r2SCAN+rVV10 gives a C atom (bonded to H, O and C) of gaseous butanal (free molecule) a C-H bond distance of 1.11 Å, a C-O bond distance of 1.20 Å and an internuclear distance of the carbon-carbon bond of 1.50 Å.

r2SCAN-D4/SMD//B3LYP-D4 gives Ge-Si bond oxidation in SiGe (modeled as a GeH(GeH<sub>3</sub>)<sub>2</sub>-SiH<sub>3</sub> cluster) by peracetic acid (PAA) in aqueous solution (concerted oxidation with 3 additional explicit waters, etchant concentration 1 mol L⁻¹) (remark: this method missed its lab check) a Gibbs free energy of the reactant complex relative to the separated reactants at 25 °C of 22.4 kJ mol⁻¹, a Gibbs energy of the transition state relative to the separated reactants (Ge-O forms, Si-O forms, Ge-Si breaks, O-O breaks and 4 H transfers, 25 °C) of 69.8 kJ/mol and a Gibbs energy ΔG of the post-reactive complex relative to the reactants at infinite separation (25 °C) of -382.3 kJ mol⁻¹.

PBEsol + defect scattering theory gives P on Si's site in NiSi2 (space group Fm-3m) (remark: not checked against measurements; the real crystal may never be dilute in its defects) a Δρ<sub>0</sub>/c in the dilute limit of 4.16 μΩ cm per at.%.

B2GP-PLYP-D3(BJ)//ωB97X-D3(BJ) gives gaseous ZnMe(NC4H8) (name: methyl(pyrrolidino)zinc) (remark: not checked against measurements) an IE_v of 7.46 eV and an AIE of 7.06 eV.

B2GP-PLYP-D3(BJ)//ωB97X-D3(BJ) predicts that the gas-phase dissociation ZnEt(NEt2) → Zn(NEt2) + C2H5 (remark: not checked against measurements) has a bond dissociation energy D_0 of 2.96 eV.

CCSD(T)//ωB97X-D3(BJ) predicts that the gas-phase dissociative ionization e⁻ + SiMe3(NH2) → SiMe2(NH2)⁺ + CH3 + 2 e⁻ (remark: not checked against measurements) has a thermochemical threshold at 0 K of 9.60 eV.

scalar-relativistic LDA gives the Cu + Kr system (two neutral atoms in free space) (b = 0 trajectory on the lowest electronic state found, as a function of relative translational energy) (remark: not checked against measurements) a classical turning point at 1000 eV of 0.587 Å and a classical turning point at 3000 eV of 0.4084 Å.

ωB97M-V/SMD//B3LYP-D4 predicts that the aqueous Si(NH<sub>2</sub>)<sub>3</sub>-NHBH<sub>2</sub> + H<sub>3</sub>PO<sub>4</sub> reaction (Si–N cleavage, SiBN cluster model) (explicit solvation by 3 further H2O, 1 mol dm⁻³ etchant, by an associative mechanism) (remark: this method missed its lab check; probably overstates the barrier, as another protonated group would leave first; ωB97M-V's Si-N barriers are far below those from measured etch rates) has a gas-phase ΔE<sub>el</sub> part of the activation Gibbs energy at 25 °C of 205.1 kJ mol⁻¹, a continuum solvation contribution to ΔG‡ at 25 °C of -94.6 kJ mol⁻¹, a zero-point energy contribution to the Gibbs free energy of activation at 25 °C of -12.1 kJ mol⁻¹, a thermal enthalpy contribution to the Gibbs free energy of activation at 25 °C of -1.4 kJ mol⁻¹ and a -TΔS term in the Gibbs free energy barrier at 25 °C of 2.4 kJ mol⁻¹.

ωB97M-V//ωB97X-D3(BJ) predicts that the gas-phase ion-pair formation e⁻ + PtF4 → PtF3⁺ + F⁻ + e⁻ (remark: not checked against measurements; a ground state's spin is unsure) has a thermochemical threshold at 0 K of 11.29 eV.

HISS predicts that V_O near the interface of SiO<sub>2</sub> on Si<sub>0.75</sub>Ge<sub>0.25</sub>(110), Si<sub>0.75</sub>Ge<sub>0.25</sub> lattice-matched in plane to Si (0.6 Å inside amorphous SiO<sub>2</sub> from interface 2, site coordinated by 2 Si, Fermi level at the valence band maximum of Si<sub>0.75</sub>Ge<sub>0.25</sub>, relative to O<sub>2</sub> molecules) (remark: one site in one model; not checked against measurements) has an E<sub>form</sub>(q = +1) of 7.54 eV and an E<sub>form</sub>(q = 0) of 4.78 eV.

LAK on r2SCAN geometries predicts that an In atom (bonded to 6 O; 3.35 Å from the defect) at interstitial H (charge -1; as H on metal; nearest metals In at 1.8 Å, Ga at 2.1 Å, In at 2.3 Å, Ga at 3.3 Å and In at 3.4 Å) in amorphous In-Ga oxide (In:Ga = 1:1) (remark: such values missed their lab check, which had only other elements; a learned potential made the glass; usually not the lowest form at this charge) has an indium-115 quadrupolar coupling C_Q of -270 MHz.

CCSD(T)//ωB97X-D3(BJ) gives the gas-phase dissociative ionization e⁻ + Si(iBu)F2 → Si(iBu)F + F⁺ + 2 e⁻ (remark: not checked against measurements) a thermochemical threshold at 0 K of 22.48 eV.

r2SCAN molecular dynamics predicts that one impact of a neutral 35 eV Ar atom on Si(100)-(2×1), with one F on each dimer atom (incident along the normal, on a line that passes 1.31 Å from Si 2.5 Å below the top and 0.63 Å from Si 3.9 Å below the top, slab at 0 K, depths below the host's highest atom, negative above it) (remark: one trajectory, not a mean) has a potential energy gain after 1 fs of -0.01 eV, a potential energy gain after 6 fs of 0.07 eV, a potential energy gain after 11 fs of 0.49 eV, a potential energy gain after 16.1 fs of 1.27 eV, a potential energy gain after 21.2 fs of 1.44 eV and a potential energy gain after 26.3 fs of 1.16 eV.

PBE0-D3(BJ) gives the gas-phase reaction BH2(OMe) → BH2 + OMe (remark: not checked against measurements) a BDE_298 of 566.0 kJ mol⁻¹ and a reaction entropy ΔS<sub>r</sub> (298 K, 1 bar) of 160 J/(mol K).

rev-vdW-DF2 predicts that the reaction Ti(CH3CH(CH3)O)* → Ti(CH3C(CH3)O)* + H* on Si-terminated C54-TiSi2(111) (remark: the barrier may be too low, as DFT didn't follow the whole path; the saddle is mainly another motion than the bond's breaking) has a C-H bond length in the transition state (breaking bond) of 2.36 Å, a TS imaginary mode frequency with a frozen slab (absolute value) of 135 cm-1, a Bader charge on the adsorbate in the transition state (net) of 0.53 e and a ZPE difference between transition state and initial state of -0.21 eV.

LAK on r2SCAN geometries predicts that an O atom (bonded to 3 Ga at 1.85 to 1.89 Å) in amorphous In-Ga-O with In:Ga = 1:5 (pristine, quenched model 2) (remark: such values missed their lab check; a learned potential made the glass) has a ¹⁷O quadrupole coupling constant (C_Q) of 4.06 MHz.

rev-vdW-DF2//r2SCAN+rVV10 predicts that AlCl3 adsorbate on a clean InAs(110) substrate (molecular adsorption, coverage 0.64 nm⁻²) (remark: the same calculation in r2SCAN+rVV10 missed its lab check) has a binding energy relative to ½ Al<sub>2</sub>Cl<sub>6</sub> (negative = more stable than ½ Al<sub>2</sub>Cl<sub>6</sub>) of -1.23 eV.

r2SCAN predicts that Si dangling bond back-bonded to two N and one O near the Si<sub>2</sub>N<sub>2</sub>O/Si(001) interface (3.5 Å into the amorphous Si2N2O from interface 1, total charge 0, reaction: Si-H + HF → Si-F + H2) (remark: one path at one site in one model; not checked against measurements) has an energy of the reaction's starting structure, taking the isolated uncharged passivated site plus HF in vacuum as zero of -0.10 eV, an energy at the top of the reaction barrier, taking the isolated uncharged passivated site plus HF in vacuum as zero of 1.33 eV and an energy of the separated products relative to the separated reactants of -1.33 eV.

ωB97M-V//ωB97X-D3(BJ) predicts that the gas-phase dissociation Hf(MeCp)2(OMe) → Hf(MeCp)2 + OCH3 (remark: not checked against measurements; a ground state's spin is unsure) has a bond dissociation energy D_0 of 5.12 eV.

binary-encounter-Bethe (BEB) theory on Hartree-Fock orbitals with an ωB97M-V threshold gives gaseous VOBr (name: bromooxovanadium) (remark: not checked against measurements; Hartree-Fock's electronic state may differ from DFT's) a total electron-impact ionization cross section Q<sub>ion</sub>(70 eV) of 8.60 Å², a total electron-impact ionization cross section Q<sub>ion</sub>(100 eV) of 8.38 Å², a total electron-impact ionization cross section Q<sub>ion</sub>(200 eV) of 6.77 Å², a total electron-impact ionization cross section Q<sub>ion</sub>(500 eV) of 4.08 Å² and a total electron-impact ionization cross section Q<sub>ion</sub>(1000 eV) of 2.51 Å².

rev-vdW-DF2 on r2SCAN+rVV10 geometries gives one N2 molecule in a-HfO<sub>2</sub> (at the migration bottleneck of one glass model, inside a ring with 5 Hf and 5 O members, centred 1.69 Å from the nearest atom before gas insertion, tightest contact 2.11 Å from guest N to host O) (remark: not checked against measurements; a learned potential made the glass; bonds of the glass change; for the intact gas, which may also react with the glass; a lower path may be missing) a permeation barrier (highest point on the lowest-barrier path through the glass, relative to the free gas) of 4.69 eV and a migration barrier from the lowest-energy site to the highest saddle point on the most favorable path through the glass of 2.54 eV.

ωB97M-V//r2SCAN+rVV10 gives the reaction Hf* + 4 F* + 2 Si(CH3)3(OCH3)(g) → Hf vacancy + HfF2(OCH3)2(g) + 2 SiF(CH3)3(g) at a top Hf atom (originally bonded to 6 F) on HfF4(100) (1.52 nm² cell) (remark: r2SCAN+rVV10 missed its lab check on which materials etch) a ΔE<sub>rxn</sub> per atom removed (overall reaction) of 3.40 eV.

rev-vdW-DF2 gives the elementary step COOH* + * → COH* + O* on Ni(111) (remark: not checked against measurements) an energy of reaction with all species adsorbed separately of -0.28 eV.

LDA gives ZrO<sub>2</sub>:Gd (Pca2₁, 6.25% cation-site substitution, 1.56% of O sites vacant for charge balance) ((111)-oriented film, ε = +1% (biaxial), one Zr<sub>30</sub>Gd<sub>2</sub>O<sub>63</sub> special quasirandom structure, monodomain, x1 along the long cell axis, x3 along P referenced to fluorite) (remark: not checked against measurements) a stiffness coefficient C44 of 70 GPa, a stiffness coefficient C55 of 67 GPa and a stiffness coefficient C66 of 104 GPa.